Relaxed structures from a DFT study of an ordered monolayer of the sulfonic acid C4H10O3S (R-SO3H → RSO3* + ½ H2, R = butyl) on bare Ag(111)

They can include metastable forms, forms that only their symmetry keeps from distorting, and reference structures, such as a clean host or a free molecule. Many lattices were held, and may come from another functional. Learned potentials proposed many of the starting structures, and made any amorphous part.

A slab (12 Ag, 4 C, 9 H, 3 O and 1 S atoms), relaxed in rev-vdW-DF2 with the first 6 atoms held:
29
Lattice="-4.3238 2.4964 0 0 -4.9927 0 0 0 36" pbc="T T F"
Ag 0 -3.328 1
Ag -1.441 -0.832 1
Ag -2.882 1.664 1
Ag -2.883 -1.664 3.354
Ag 0 -1.664 3.354
Ag -1.441 0.832 3.354
Ag -4.321 -2.49 5.738
Ag -1.438 -2.502 5.736
Ag -2.888 0 5.737
Ag -1.44 -0.812 8.036
Ag -4.304 -0.845 8.105
Ag -2.899 1.65 8.062
O -2.699 -3.184 10.347
O -1.472 -1.041 10.297
O -0.231 -3.172 10.445
S -1.482 -2.449 10.759
C -1.597 -2.332 12.539
H -0.399 -0.55 12.606
H -2.584 -1.871 12.709
H -1.622 -3.37 12.91
H -3.834 0.474 13.009
C -0.476 -1.505 13.156
C -0.733 -1.247 14.644
H -3.895 -1.907 14.809
H -1.715 -0.749 14.759
H -0.82 -2.211 15.179
H -2.988 1.617 15.227
C -3.975 2.102 15.3
H -4.184 2.276 16.367

A slab (12 Ag, 4 C, 9 H, 3 O and 1 S atoms), relaxed in rev-vdW-DF2 with the first 6 atoms held:
29
Lattice="-4.3238 2.4964 0 0 -4.9927 0 0 0 36" pbc="T T F"
Ag 0 -3.328 1
Ag -1.441 -0.832 1
Ag -2.882 1.664 1
Ag -2.883 -1.664 3.354
Ag 0 -1.664 3.354
Ag -1.441 0.832 3.354
Ag -1.446 -2.5 5.738
Ag -2.881 0.005 5.736
Ag -4.319 2.492 5.735
Ag -0.017 -3.34 8.042
Ag -1.42 -0.844 8.049
Ag -2.881 -3.308 8.106
O -4.101 -0.775 10.304
O -1.635 -0.731 10.327
O -2.904 1.379 10.449
S -2.883 -0.066 10.763
H -1.947 -2.13 12.512
C -2.931 -0.213 12.564
H -3.963 -0.523 12.78
H -0.901 -0.796 13.002
H -2.779 0.803 12.962
C -1.919 -1.208 13.121
C -2.215 -1.518 14.592
H -1.117 -3.402 14.693
H -3.221 -1.971 14.668
C -1.186 -2.444 15.235
H -0.182 -1.988 15.228
H -2.266 -0.575 15.168
H -1.445 -2.669 16.281

A slab (12 Ag, 4 C, 9 H, 3 O and 1 S atoms), relaxed in rev-vdW-DF2 with the first 6 atoms held:
29
Lattice="-4.3238 2.4964 0 0 -4.9927 0 0 0 36" pbc="T T F"
Ag 0 -3.328 1
Ag -1.441 -0.832 1
Ag -2.882 1.664 1
Ag -2.883 -1.664 3.354
Ag 0 -1.664 3.354
Ag -1.441 0.832 3.354
Ag -1.431 -2.482 5.736
Ag -2.876 -0.01 5.74
Ag -0.011 0.004 5.737
Ag -2.895 1.661 7.997
Ag -4.3 -0.834 8.073
Ag -1.436 -0.806 8.149
O -2.728 -3.228 10.215
O -0.26 -3.273 10.358
O -1.471 -1.135 10.574
S -1.508 -2.597 10.779
C -1.698 -2.968 12.517
H -1.908 0.944 12.488
H -2.618 -2.442 12.815
H -3.898 -0.351 12.895
H -0.301 -0.511 13.146
C -0.52 -2.637 13.427
C -0.526 -1.209 13.97
H -0.56 -3.336 14.282
H -1.548 -0.961 14.316
H -2.855 1.139 14.853
C -3.872 1.458 15.133
H -3.812 -2.49 15.476
H -4.183 0.842 15.994

A slab (28 Ag, 8 C, 18 H, 6 O and 2 S atoms), relaxed in rev-vdW-DF2 with the first 14 atoms held:
62
Lattice="-10.089 -2.4964 0 0 -4.9927 0 0 0 36" pbc="T T F"
Ag -7.206 -5.825 1
Ag -4.324 -5.825 1
Ag -8.648 -3.328 1
Ag -5.765 -3.328 1
Ag -2.882 -3.328 1
Ag 0 -3.328 1
Ag -1.441 -0.832 1
Ag -8.648 -6.657 3.354
Ag -7.206 -4.161 3.354
Ag -4.324 -4.161 3.354
Ag -1.441 -4.161 3.354
Ag -5.765 -1.664 3.354
Ag -2.883 -1.664 3.354
Ag 0 -1.664 3.354
Ag -8.681 -5.002 5.735
Ag -5.789 -4.999 5.73
Ag -2.909 -5.017 5.722
Ag -0.024 -4.992 5.738
Ag -7.232 -2.522 5.734
Ag -4.365 -2.502 5.728
Ag -1.462 -2.51 5.708
Ag -7.268 -5.83 8.014
Ag -2.924 -3.359 8.037
Ag -4.319 -5.837 8.082
Ag -5.785 -3.363 8.092
Ag -0.058 -3.359 8.113
Ag -8.681 -3.34 8.07
Ag -1.502 -0.847 8.051
O -0.999 -2.127 10.068
O -6.941 -5.836 10.232
O -9.201 -3.05 10.27
O -4.479 -5.939 10.426
O -5.794 -3.028 10.396
S -5.776 -1.591 10.765
H -1.818 -4.669 10.889
S -0.139 -1.323 11.028
C -1.219 -5.065 11.728
O -9.691 -4.634 12.103
H -0.54 -4.262 12.06
H -8.106 -6.486 12.461
C -5.962 -1.508 12.538
H -2.729 -1.412 12.509
H -3.736 -4.186 12.656
H -7.415 -3.11 12.693
H -5.844 -5.431 12.778
C -2.095 -0.582 12.865
C -7.315 -2.05 12.988
H -5.108 -2.069 12.955
C -2.968 -4.44 13.413
H -2.343 -3.537 13.537
H -1.447 -0.978 13.666
H -9.672 -6.713 14.447
C -7.507 -1.899 14.5
H -9.091 -3.393 14.644
H -4.215 -5.707 14.698
H -7.35 -5.833 14.784
C -3.616 -4.783 14.755
C -8.904 -2.345 14.934
H -6.738 -2.484 15.04
H -4.282 -3.975 15.101
H -2.847 -4.937 15.529
H -9.037 -2.257 16.023

A slab (28 Ag, 8 C, 18 H, 6 O and 2 S atoms), relaxed in rev-vdW-DF2 with the first 14 atoms held:
62
Lattice="-10.089 -2.4964 0 0 -4.9927 0 0 0 36" pbc="T T F"
Ag -7.206 -5.825 1
Ag -4.324 -5.825 1
Ag -8.648 -3.328 1
Ag -5.765 -3.328 1
Ag -2.882 -3.328 1
Ag 0 -3.328 1
Ag -1.441 -0.832 1
Ag -8.648 -6.657 3.354
Ag -7.206 -4.161 3.354
Ag -4.324 -4.161 3.354
Ag -1.441 -4.161 3.354
Ag -5.765 -1.664 3.354
Ag -2.883 -1.664 3.354
Ag 0 -1.664 3.354
Ag -8.676 -5.008 5.717
Ag -5.797 -5.006 5.731
Ag -2.908 -5.006 5.702
Ag -7.247 -2.523 5.74
Ag -4.355 -2.506 5.703
Ag -1.476 -2.514 5.723
Ag -0.022 -0.026 5.757
Ag -7.203 -5.836 8.047
Ag -4.37 -5.813 8.018
Ag -2.91 -3.354 8.04
Ag -0.066 -3.372 8.054
Ag -8.656 -3.336 8.12
Ag -5.797 -3.336 8.088
Ag -1.465 -0.853 8.092
O -9.359 -4.74 9.993
O -2.996 -0.876 10.011
O -4.309 -2.955 10.083
O -7.586 -6.437 10.248
S -3.508 -1.983 10.905
S -8.548 -5.558 10.99
H -9.906 -2.476 11.049
H -5.42 -5.699 11.445
O -2.455 -2.626 11.666
C -9.768 -6.628 11.752
H -0.602 -3.534 11.772
O -7.907 -4.721 11.985
C -4.626 -1.18 12.044
H -4.004 -5.382 12.5
H -5.902 -2.836 12.602
H -0.66 -1.306 13.011
C -9.381 -7.121 13.141
H -8.458 -2.725 13.086
C -5.172 -2.159 13.081
H -4.344 -2.785 13.461
C -0.425 -0.489 13.716
H -9.19 -6.256 13.799
H -1.343 -4.867 13.782
H -6.662 -5.803 13.886
C -5.823 -6.416 14.257
H -5.09 -5.711 14.691
H -7.025 -3.117 14.925
H -9.279 -4.208 15.031
C -0.084 -1.068 15.087
C -6.305 -2.391 15.337
H -0.913 -1.678 15.481
H -5.463 -2.964 15.76
H -9.962 -2.767 15.819
H -6.801 -1.859 16.163

A slab (28 Ag, 8 C, 18 H, 6 O and 2 S atoms), relaxed in rev-vdW-DF2 with the first 14 atoms held:
62
Lattice="-5.7651 -4.9927 0 1.4413 -7.4891 0 0 0 36" pbc="T T F"
Ag -4.324 -10.818 1
Ag -2.882 -8.321 1
Ag 0 -8.321 1
Ag -4.324 -5.825 1
Ag -1.441 -5.825 1
Ag -2.882 -3.328 1
Ag 0 -3.328 1
Ag -4.324 -9.153 3.354
Ag -1.441 -9.153 3.354
Ag -2.883 -6.657 3.354
Ag 0 -6.657 3.354
Ag -4.324 -4.161 3.354
Ag -1.441 -4.161 3.354
Ag 0 -1.664 3.354
Ag -2.914 -9.99 5.708
Ag -4.372 -7.474 5.7
Ag -1.473 -7.464 5.692
Ag 1.414 -7.467 5.712
Ag -2.908 -4.984 5.731
Ag -0.024 -4.978 5.743
Ag -1.478 -2.497 5.721
Ag -2.91 -8.295 7.947
Ag -0.049 -8.303 8.03
Ag -4.397 -5.817 8.029
Ag -4.375 -10.831 8.094
Ag -1.464 -5.826 8.077
Ag -2.925 -3.287 8.07
Ag -0.076 -3.296 8.086
O -3.091 -8.439 10.157
O -4.243 -5.582 10.308
O -1.783 -5.79 10.407
O -2.829 -3.558 10.397
O 0.224 -3.358 10.431
O -4.375 -10.521 10.452
S -4.293 -9.076 10.749
S -2.97 -4.984 10.77
H -2.13 -7.873 12.34
H -1.966 -9.612 12.407
C -4.011 -8.91 12.524
C -3.083 -5.028 12.559
C -2.525 -8.769 12.848
H -4.589 -8.023 12.832
H -3.403 -6.054 12.8
H -3.907 -4.34 12.815
H -1.001 -5.395 12.912
H -1.429 -3.68 12.893
H -4.465 -9.8 12.987
C -1.768 -4.672 13.242
H -0.477 -7.444 14.204
H -1.592 -1.696 14.22
C -2.266 -8.678 14.352
C -0.792 -8.401 14.651
H -2.585 -9.615 14.847
H -2.894 -7.88 14.792
C -1.898 -4.695 14.768
H -2.295 -5.677 15.084
H -2.648 -3.948 15.083
H 0.179 -5.189 15.223
H -0.163 -3.443 15.209
C -0.575 -4.428 15.484
H -0.593 -8.354 15.733
H -0.7 -4.443 16.578

A slab (16 Ag, 4 C, 9 H, 3 O and 1 S atoms), relaxed in rev-vdW-DF2 with the first 8 atoms held:
33
Lattice="-5.7651 0 0 0 -4.9927 0 0 0 36" pbc="T T F"
Ag -2.882 -3.328 1
Ag 0 -3.328 1
Ag -4.324 -0.832 1
Ag -1.441 -0.832 1
Ag -4.324 -4.161 3.354
Ag -1.441 -4.161 3.354
Ag -2.883 -1.664 3.354
Ag 0 -1.664 3.354
Ag -2.877 -4.97 5.722
Ag -0.006 -4.973 5.72
Ag -4.321 -2.488 5.727
Ag -1.442 -2.485 5.733
Ag -4.323 -0.822 8.034
Ag -1.441 -0.794 8.019
Ag -5.739 -3.325 8.067
Ag -2.903 -3.324 8.087
O -1.492 -1.037 10.284
O -0.165 -3.114 10.397
O -2.637 -3.209 10.45
S -1.425 -2.432 10.789
H -4.604 -1.438 11.816
H -4.447 -4.032 12.368
H -0.975 -0.166 12.434
C -1.387 -2.255 12.581
C -4.848 -1.117 12.844
H -2.444 -2.189 12.872
H -0.967 -3.191 12.976
C -0.598 -1.022 13.015
H -3.077 -4.859 13.118
C -4.172 -4.772 13.135
H -4.466 -1.903 13.521
H -4.465 -4.385 14.128
H -0.837 -0.828 14.078

A slab (16 Ag, 4 C, 9 H, 3 O and 1 S atoms), relaxed in rev-vdW-DF2 with the first 8 atoms held:
33
Lattice="2.8826 4.9927 0 -2.8826 4.9927 0 0 0 36" pbc="T T F"
Ag 0 1.664 1
Ag -1.441 4.161 1
Ag 1.441 4.161 1
Ag 0 6.657 1
Ag 0 3.329 3.354
Ag -1.441 5.825 3.354
Ag 1.441 5.825 3.354
Ag 0 8.321 3.354
Ag -1.432 2.492 5.698
Ag 1.44 2.497 5.695
Ag 0.001 4.999 5.691
Ag 2.878 4.993 5.7
Ag -0.004 1.646 8.049
Ag -1.439 4.159 8.008
Ag 1.433 4.181 8.012
Ag 0.018 6.656 8.006
O 1.127 3.924 10.323
O -0.061 7.118 10.288
O 0.418 1.562 10.413
S -1.41 7.537 10.747
C -1.295 7.588 12.531
H 0.684 8.444 12.495
H 2.269 4.638 12.686
H -1.014 6.565 12.826
H 0.568 2.806 12.894
C -0.28 8.627 13.003
H -1.007 4.53 14.54
C -0.089 8.574 14.521
H -2.361 5.655 14.802
H 0.27 7.568 14.809
H 1.816 3.712 15.023
C -1.993 4.64 15.025
H -1.842 4.569 16.113

A slab (16 Ag, 4 C, 9 H, 3 O and 1 S atoms), relaxed in rev-vdW-DF2 with the first 8 atoms held:
33
Lattice="2.8826 4.9927 0 -2.8826 4.9927 0 0 0 36" pbc="T T F"
Ag 0 1.664 1
Ag -1.441 4.161 1
Ag 1.441 4.161 1
Ag 0 6.657 1
Ag 0 3.329 3.354
Ag -1.441 5.825 3.354
Ag 1.441 5.825 3.354
Ag 0 8.321 3.354
Ag -1.437 2.494 5.707
Ag 1.442 2.503 5.684
Ag -2.878 4.992 5.697
Ag 0 5.003 5.693
Ag -0.019 1.661 8.015
Ag -1.426 4.153 8.032
Ag 1.458 4.201 8.008
Ag 0.016 6.688 8.042
O -1.493 6.599 9.953
O 0.702 3.968 10.182
S 1.051 2.717 10.933
H 0.423 8.362 11.019
C -0.296 8.04 11.793
O 0.024 2.32 11.872
H 0.042 7.066 12.184
H 1.99 5.019 12.449
H -1.312 4.819 12.752
C -0.461 9.094 12.885
C -1.996 4.439 13.532
H 1.715 3.728 13.648
H -1.53 3.514 13.917
H 0.3 1.407 14.272
C -2.139 5.467 14.653
H -1.16 5.71 15.096
H -2.785 5.087 15.462
